First-principles data

compound & symmetry & system & functional & minimum Mg–Ge interatomic distance in charge state 0 [Å] & off-centre displacement of the Mg atom at charge 0 [Å] & minimum Mg–Ge interatomic distance in charge state -1 [Å] & off-centre displacement of the Mg atom at charge -1 [Å] \\
\hline
diamond-cubic germanium & No. 227 & Mg_Ge & DFT-r2SCAN & 2.50 & 0.23 & 2.49 & 0.19 \\